First-principles data

According to RPBE//rev-vdW-DF2, CH3N(CH)CH2 adsorbed on Al-terminated Ni2Al3(10-11) (remark: the same calculation in rev-vdW-DF2 missed its lab check) has a reaction energy to form it from the gases CH$_4$, NH$_3$ and H$_2$ of 3.50 eV.